Computed values

At the PBEsol level, a barium substitutional on cesium (Ba_Cs) in Cs2PdH2 (I4/mmm) (1-in-10 replacement) shows an energy of substitution of -0.56 eV. At the r2SCAN level, an antimony substitutional on germanium (Sb_Ge) (site 2 of 7) in Y4Ge7 (P2_1) (1-in-28 replacement) (remark: doubtful: the cells may differ in a second way, such as a distortion that only some of them made, so their differences needn't come from the stated change) shows an energy of substitution of 0.22 eV. According to PBEsol, a phosphorus substitutional on silicon (P_Si) (next to 1 C) in GeSi6C (Amm2) (1-in-24 replacement) has an energy of substitution of 0.18 eV. At the LDA level, Se substituting for Te (site 4 of 5) in Cd2Zn3Te5 (R3m) (1 in 20) (remark: doubtful: it includes the strain energy of another functional's geometry) shows an energy of substitution of -0.24 eV. At the r2SCAN+SOC level, a zirconium substitutional on titanium (Zr_Ti) (site 4 of 4) in HfTi4NbN6 (Pm) (1-in-8 replacement) (remark: doubtful: it includes the strain energy of another functional's geometry) shows an energy of substitution of 0.27 eV. At the r2SCAN level, an iron substitutional on iridium (Fe_Ir) (13-fold site) in Ti2Ir6B (P4/mmm) (1-in-24 replacement) shows an energy of substitution of 0.79 eV. At the PBEsol level, a nitrogen substitutional on tellurium (N_Te) in rock-salt SnTe (1-in-16 replacement) shows an energy of substitution of 2.28 eV. According to vdW-DF2, Bi substituting for Ru in LaRuSbO6 (P312) (1 in 6) (remark: doubtful: it includes the strain energy of another functional's geometry) has an energy of substitution of 0.54 eV. According to PBEsol, Na substituting for Hf (4-fold site) in Hf3Ge2 (P4/mbm) (1 in 18) has an energy of substitution of 2.31 eV. According to r2SCAN+D3(BJ), a gallium substitutional on zinc (Ga_Zn) in chalcopyrite ZnSnAs2 (1-in-8 replacement) (remark: doubtful) has an energy of substitution of 0.56 eV. According to HSE06, a manganese substitutional on scandium (Mn_Sc) in Sc2RuBi (P4/mmm) (1-in-16 replacement) (remark: doubtful: it includes the strain energy of another functional's geometry) has an energy of substitution of 1.09 eV. According to HSE06, an indium substitutional on gallium (In_Ga) (next to 2 N) in Ga3NAs2 (C222_1) (1-in-12 replacement) has an energy of substitution of 0.50 eV. According to MS1, a tin substitutional on lead (Sn_Pb) (site 3 of 3) in Pb3Cd4S5Se2 (P1) (1-in-6 replacement) (remark: doubtful: it includes the strain energy of another functional's geometry) has an energy of substitution of 0.32 eV. At the PBEsol level, S substituting for O (site 3 of 3) in NaPb2O6I (P21/c) (1 in 24) shows an energy of substitution of 2.43 eV. According to r2SCAN, a tellurium substitutional on antimony (Te_Sb) in SrCu2SnSb2 (P-3m1) (1-in-8 replacement) has an energy of substitution of -0.34 eV. At the BEEF-vdW level, an iron substitutional on nickel (Fe_Ni) (site 1 of 2) in Zr2Ni2P3 (P-1) (1-in-8 replacement) (remark: doubtful: it includes the strain energy of another functional's geometry) shows an energy of substitution of 0.38 eV. According to r2SCAN+SOC, Ga substituting for Sn in SiSn (Pmna) (1 in 16) (remark: doubtful: it includes the strain energy of another functional's geometry) has an energy of substitution of -0.46 eV. At the SevenNet-0 (machine-learned potential) level, a manganese substitutional on copper (Mn_Cu) (site 1 of 2) in kesterite Cu2ZnGeS4 (I-4) (1-in-8 replacement) shows an energy of substitution of -0.21 eV. At the r2SCAN+D3(BJ)-ATM level, Ru substituting for Al in chalcopyrite CuAlSe2 (I-42d) (1 in 10) (remark: doubtful: it includes the strain energy of another functional's geometry) shows an energy of substitution of 3.35 eV. At the r2SCAN level, a lead substitutional on bismuth (Pb_Bi) in Bi2Sb2Te3 (R-3m) (1-in-8 replacement) shows an energy of substitution of 0.38 eV. According to SevenNet-l3i5 (machine-learned potential), Ca substituting for Ba in BaNb4O6 (P4/mmm) (1 in 4) has an energy of substitution of 0.67 eV. At the r2SCAN level, a scandium substitutional on calcium (Sc_Ca) in CaZnHf2N4 (Cmcm) (1-in-4 replacement) shows an energy of substitution of -0.13 eV. According to LDA, an indium substitutional on cadmium (In_Cd) (site 2 of 2) in ordered Cd0.5Zn0.5O (P2) (1-in-6 replacement) has an energy of substitution of -0.68 eV. According to r2SCAN, a palladium substitutional on cobalt (Pd_Co) (8-fold site) in MnCo3Ga4 (P4/mmm) (1-in-12 replacement) (remark: doubtful: it relaxed to a cell whose proportions differ from the given one's by over 8%) has an energy of substitution of -0.60 eV.